{"compound": "stannite SnZnCu2Se4", "system": "W substituting for Cu, 1 out of 8", "method": "r²SCAN", "unit cell dimension a [angstrom]": 5.749, "lattice parameter c [angstrom]": 11.49, "avg. dopant–NN distance (4 neighbors) [angstrom]": 2.412, "relative change in volume per atom [%]": 2.677}